{"formula": "Nb2Ru", "sg": "P-3m1", "case": "at 8 GPa", "xc": "DFT-LDA", "density of states within about 0.2 eV of the Fermi level [states/eV per atom]": 0.488}
{"formula": "Mg2NiCu3", "sg": "R-3m, rhombohedral", "xc": "optB88-vdW", "density of states within about 0.2 eV of the Fermi level [states/eV per atom]": 0.344}
{"formula": "MgPdCuSi", "sg": "F-43m, cubic", "xc": "HSEsol", "density of states within about 0.2 eV of the Fermi level [states/eV per atom]": 0.212, "mean Fermi velocity [10⁵ m/s]": 11.94}
{"formula": "HfAg2In", "sg": "P2/m, monoclinic", "xc": "DFT (PBEsol)", "formation energy [eV per atom]": 0.0}
{"formula": "CoPdNi4", "sg": "Cmmm, orthorhombic", "case": "+1.5% biaxial strain in the (001) plane", "xc": "HSE06 hybrid DFT", "remark": "doubtful: it relaxed to a cell whose proportions differ from the given one's by over 8%", "density of states within about 0.2 eV of the Fermi level [states/eV per atom]": 0.426, "spin polarisation near the Fermi level [%]": -49.68, "largest spin moment on one atom [μB]": 2.400, "mean in-plane stress, positive in tension [GPa]": 0.421}
{"formula": "GaAlB2N4", "sg": "Pm, monoclinic", "xc": "HSE06 hybrid DFT", "computed band gap [eV]": 5.3}
{"formula": "MgRu2Ge2", "sg": "I4/mmm", "xc": "DFT (PBEsol)", "formation energy [eV per atom]": -0.2}
{"formula": "CsVS3", "sg": "C2221, orthorhombic", "xc": "r²SCAN+SOC", "remark": "doubtful: it includes the strain energy of another functional's geometry", "formation energy [eV per atom]": -1.2}
{"formula": "Pb3CdSeTe3", "sg": "Amm2, orthorhombic", "xc": "HISS", "transverse speed of sound in a polycrystal [km/s]": 1.485, "elastic Debye temperature [K]": 152.9}
{"formula": "CdZnSi2P4", "sg": "I-4, tetragonal", "xc": "DFT-LDA", "formation energy [eV per atom]": -0.3}
{"formula": "Mg3Zn2Se5", "sg": "I-4m2", "case": "+3% uniaxial strain along [110], other dimensions held", "xc": "DFT (PBEsol)", "static dielectric constant": 9}
{"formula": "ZrTi3S8", "sg": "R-3m, rhombohedral", "xc": "PET-OMAD-S (machine-learned potential)", "bulk modulus [GPa]": 48}